Simulation summary

At the DD-r²SCAN level, the Ca-Cu pair (Ca_Hf–Cu_i) in monoclinic hafnium oxide (P21/c, no. 14) (most favourable atomic arrangement for each defect charge) (remark: not checked against measurements) shows a lowest principal value of the elastic dipole (positive if it expands the crystal) (charge -1, Fermi level at the valence band top) of 13.2 eV, a middle principal value of the elastic dipole (positive if it expands the crystal) (charge -1, Fermi level at the valence band top) of 19.4 eV and a highest principal value of the elastic dipole (positive if it expands the crystal) (charge -1, Fermi level at the valence band top) of 21.9 eV.
According to DD-r²SCAN, C on Si's site next to a vacancy of Si in 3C-SiC (F-43m) (in its lowest form at each charge) (remark: the spin is unsure; not checked against measurements) has a lowest principal value of the elastic dipole (positive if it expands the crystal) (charge 0) of -14.3 eV, a middle principal value of the elastic dipole (positive if it expands the crystal) (charge 0) of -9.5 eV and a highest principal value of the elastic dipole (positive if it expands the crystal) (charge 0) of -4.4 eV.
According to r2SCAN, Sc on Ga's site next to interstitial F in wurtzite GaN (P63mc) (in its lowest form at each charge) (remark: not checked against measurements) has a lowest principal value of the elastic dipole (positive if it expands the crystal) (charge -1, Fermi level at the valence band top) of 15.9 eV, a middle principal value of the elastic dipole (positive if it expands the crystal) (charge -1, Fermi level at the valence band top) of 16.7 eV and a highest principal value of the elastic dipole (positive if it expands the crystal) (charge -1, Fermi level at the valence band top) of 16.8 eV.